Simulation summary

With r2SCAN+rVV10, we obtain for C35H38O5 in P1 a ΔE(VB1–VB2) of 0.01 eV.

Calculations on YCu2GaGe in P4/nmm with r2SCAN yield an EFG Vzz (Ge) of 1.70 ×10²¹ V/m², a Ge quadrupolar asymmetry parameter ηQ of 0.00, a Ge NQCC (absolute value) of 8.05 MHz and a highest nuclear quadrupole resonance frequency of germanium of 1.34 MHz.

Calculations on KSb4F13 in I-4 with r2SCAN yield a ΔE(VB1–VB2) of 0.15 eV.

Calculations on ZrTiMo in Imma with r2SCAN yield a Zr 4d electron count per atom (filled states) of 3.1, a barycentre of the filled part of the Zr 4d band referenced to the Fermi energy of -1.18 eV, a Ti 3d electron count per atom (filled states) of 2.8, a barycentre of the filled part of the Ti 3d band referenced to the Fermi energy of -1.19 eV, a Mo 4d electron count per atom (filled states) of 5.5 and a barycentre of the filled part of the Mo 4d band referenced to the Fermi energy of -1.74 eV.

Calculations on BiAlOsO6 in P312 with r2SCAN yield a mean Bader charge on bismuth atoms of 2.12 e, a mean Bader charge on aluminum atoms of 2.59 e, a mean Bader charge on osmium atoms of 2.53 e and a mean Bader charge on oxygen atoms of -1.21 e.

With r2SCAN, we obtain for CaRhIn4 in Cmcm a N_3d(EF) of Ca in states/(eV·Ca atom) of 0.35, a N_4d(EF) of Rh in states/(eV·Rh atom) of 0.46, a N_5s(EF) of In in states/(eV·In atom) of 0.058 and a N_5p(EF) of In in states/(eV·In atom) of 0.34.

With r2SCAN, we obtain for Sr6In5Sn in Cmmm an abs. cross section per particle volume (small sphere in water, 400–700 nm) of 28 μm²/μm³ and an abs. cross section per particle volume (small sphere in water, 700–1350 nm) of 6.2 μm²/μm³.

With r2SCAN, we obtain for Zr8C2N in C2/m an imaginary dielectric function ε2 (interband only) at 3 eV of 12 and an imaginary dielectric function ε2 (interband only) at 5 eV of 8.5.

With r2SCAN, we obtain for Ga3Ge in P4/mmm a reflectance at 450 nm of 91 %, a reflectance at 550 nm of 88 %, a reflectance at 633 nm of 89 % and a reflectance at 650 nm of 90 %.

Calculations on Ta8O13(SO4)8 in R-3 with r2SCAN yield an electron band mass of 8.00 m_0.

Calculations on ScNbPt6 in P4/mmm with r2SCAN yield a B0 of 243 GPa.

With HSE06, we obtain for BaTi4Te8 in R-3m a magnitude of the largest Ti magnetic moment within atomic spheres of 0.83 μ_B.

Calculations on FePaMoO6 in P-31c with r2SCAN+U yield an effective DOS Nv (T = 300 K) of 5.4e+19 per cm³, a separation of the two highest valence bands in the VBM spin channel of 0.00 eV and a depth of the opposite-spin valence-band top below the VBM of 1.33 eV.

Calculations on MgHfCoRh in P4mm with r2SCAN yield a DOS at EF with SOC of 0.33 per eV per atom and a cohesion energy calculated with SO coupling of 4.92 eV/atom.

With r2SCAN, we obtain for CaLa12Ni6 in Im-3 a NN Ni–Ni separation of 2.54 Å, a shortest La–Ni distance of 2.74 Å and a shortest Ca–La distance of 3.85 Å.

Calculations on Yb2PdGe6 in Amm2 with r2SCAN yield a bare intraband plasma frequency ħω_p of 3.76 eV, a minimum Drude plasma frequency over polarization directions of 1.96 eV, a lowest plasmon frequency of 15.41 eV, a plasmonic figure of merit −ε′/ε″ at 633 nm of 0.32, an absorptance averaged over the solar spectrum in the opaque limit of 36 % and a visible transmittance T_vis at a film thickness of 10 nm of 28 %.

Calculations on In2MoO4(TeO3)2 in P21/c with r2SCAN+rVV10 yield a stiffness matrix element C11 of 132 GPa, a stiffness matrix element C12 of 58.1 GPa, a stiffness matrix element C13 of 29.7 GPa, a stiffness matrix element C22 of 138 GPa, a stiffness matrix element C23 of 33.3 GPa and a stiffness matrix element C33 of 79.3 GPa.

With r2SCAN+rVV10, we obtain for InBi in I4/m a stiffness matrix element C16 of -0.6 GPa.

Calculations on Pr3Sn5 in Cmcm with r2SCAN yield a N_5d(EF) of Pr in states/(eV·Pr atom) of 0.74, a N_5s(EF) of Sn in states/(eV·Sn atom) of 0.099 and a N_5p(EF) of Sn in states/(eV·Sn atom) of 0.42.

With r2SCAN, we obtain for KGdP2O7 in C2 an effective mass of holes in a direction inclined at 24° to [101] of 6.3 m_0, a hole effective mass along [10−1] of 8.0 m_0 and an effective hole mass parallel to b of 13 m_0.

With r2SCAN, we obtain for Sr4RhPd in C2/c a stiffness matrix element C11 of 55.0 GPa, a stiffness matrix element C12 of 13.2 GPa, a stiffness matrix element C13 of 17.0 GPa, a stiffness matrix element C22 of 48.0 GPa, a stiffness matrix element C23 of 17.1 GPa and a stiffness matrix element C33 of 56.1 GPa.

With r2SCAN+rVV10, we obtain for RbAgSe3 in C2/c an electron band mass of 0.33 m_0.

With r2SCAN, we obtain for Cu2GaAlSe4 in I-4 a mean Bader charge on copper atoms of 0.42 e, a mean Bader charge on gallium atoms of 1.07 e, a mean Bader charge on aluminum atoms of 2.20 e and a mean Bader charge on selenium atoms of -1.03 e.

With r2SCAN, we obtain for TbAuGe in P63mc (remark: 4f levels left out) a computed band gap including spin-orbit coupling of 0.00 eV.

With r2SCAN+rVV10, we obtain for K3AcPu2Te6 in C2/m a shortest Pu–Te distance of 3.17 Å, a shortest Ac–Te distance of 3.31 Å and a shortest K–Te distance of 3.44 Å.

With r2SCAN, we obtain for SrBiIn2O6 in R3 a volume per atom of 14.3 Å³ per atom.

Calculations on Li2BaGeSe3S in Cm with r2SCAN+rVV10 yield an enthalpy of formation of -1.37 eV/atom.

With r2SCAN+U, we obtain for ZnNiCrO4 in Imma a computed E_gap of 0.00 eV.

With r2SCAN+U, we obtain for Ac2ScCrO6 in P21/c a ⟨V_Bader⟩(Sc) of 7.9 Å^3, a ⟨V_Bader⟩(Cr) of 7.5 Å^3, a ⟨V_Bader⟩(Ac) of 20.3 Å^3 and a ⟨V_Bader⟩(O) of 12.4 Å^3.

With r2SCAN, we obtain for Sr2AgAu3Ga4 in P-4m2 a volume per atom of 21.4 Å³ per atom.

With r2SCAN+U, we obtain for Cu4O(SeO3)3 in P-1 a volume per atom of 14.3 Å³ per atom.

Calculations on Ce2Te7O17Cl2 in P2/c with r2SCAN + spin-orbit coupling yield a valence-band spin splitting of 0.00 meV, a valence-band spin-splitting coefficient α of 0.00 eV Å, a conduction-electron spin splitting of 0.00 meV and a spin-splitting parameter α of the conduction band of 0.00 eV Å.